Simulation summary

[PBE+U] monoclinic MgAg2V2F14 [C2/m]: net magnetization = 0.00 μB/atom
[PET-MAD-S 1.6 (machine-learned potential)] tetragonal CuIn3As2Se2 [P-4m2], +3% [110] uniaxial strain, lateral dimensions fixed: strain energy Es = 5.491 meV per atom, σ_uniaxial (tensile > 0) = 2.204 GPa
[DFT-PBEsol] B1 magnesium selenide: direction-averaged hole mass mh (harmonic mean) = 0.342 mₑ
[rSCAN] orthorhombic ordered Hf0.75Zr0.25O2 [Pmm2] (remark: doubtful): direction-averaged hole mass mh (harmonic mean) = 1.213 mₑ
[DFT-PBEsol] orthorhombic Ni3Cu3Sn2 [Pmm2], (001)-plane biaxial strain: +1%: density of states within about 0.2 eV of the Fermi energy = 0.548 states/eV per atom, strain energy Es = 1.663 meV per atom, average in-plane stress (σxx + σyy)/2 (tensile > 0) = 2.013 GPa
[rVV10] B2 AuMn [Pm-3m] (remark: not the ground state): atomic volume = 16.8 Å³/atom
[WC] rhombohedral zinc metasilicate [R32]: computed Eg^dir = 3.692 eV
[DFT-PBEsol] wurtzite cadmium oxide [P6_3mc]: lowest zone-center optical phonon frequency (negative if imaginary) = 54.54 cm-1
[DFT-r2SCAN] cubic Ca2AuAs [Fm-3m], (110)-plane biaxial strain: +3%: lowest zone-center optical phonon frequency (negative if imaginary) = 50.23 cm-1
[LAK] trigonal AgCuSnBi [P3m1]: density of states within about 0.2 eV of the Fermi energy = 0.342 states/eV per atom, mean Fermi velocity ⟨vF⟩ = 9.141 10⁵ m/s
[DFT-PBE] tetragonal Cr5B2Si [I4/mcm]: atomic volume = 10.1 Å³/atom
[DFT-PBEsol] tetragonal CoNiAl2 [P4/mmm], at a pressure of 3 GPa: lowest zone-center optical phonon frequency (negative if imaginary) = 192.9 cm-1
[DFT-PBE] BiSbSe3 [Cc]: atomic volume = 30.5 Å³/atom
[PBE0@PBE] PbSnO2, 2D form: computed band gap = 4.06 eV
[r²SCAN+D3(BJ)] hexagonal ordered Sb0.5P1.5In [P-6m2] (remark: doubtful): density of states within about 0.2 eV of the Fermi energy = 0.317 states/eV per atom
[WC] hcp ruthenium: density of states within about 0.2 eV of the Fermi energy = 0.785 states/eV per atom, mean Fermi velocity ⟨vF⟩ = 6.843 10⁵ m/s
[DFT-PBE] tetragonal Li4PH [I4_1/a]: ΔEf = -0.54 eV per atom
[DFT-PBE] monoclinic HfWZr2Si4 [Pm], uniaxial strain ε = -2% along [010]: density of states within about 0.2 eV of the Fermi energy = 0.436 states/eV per atom
[TPSS] HfAlC2 [P4/mmm]: computed band gap = 0.00 eV
[GFN1-xTB (tight binding)] Al5P2As2Sb [Imm2]: atomic volume = 22.2 Å³/atom
[DFT-PBE] monoclinic PtCoGeSi [P2_1]: ρ_calc = 10.64 g/cm3, average nearest-neighbor distance = 2.393 Å, unit cell dimension a = 4.885 Å, b-axis length = 4.584 Å, unit cell dimension c = 5.018 Å, conventional unit cell angle β = 99.78 deg
[DFT-PBE] rhombohedral Ta5V2Fe6 [R-3m]: atomic volume = 14.0 Å³/atom
[DFT (LDA)] zinc-blende Sn0.5Ge0.5: density of states within about 0.2 eV of the Fermi energy = 0.044 states/eV per atom
[SevenNet-l3i5+D3(BJ) (machine-learned potential)] trigonal ordered In0.25Ga0.75Se [P3m1], -1.5% biaxial strain parallel to (0001), zero out-of-plane strain (remark: without LO-TO splitting): top zone-centre optical mode = 287 cm-1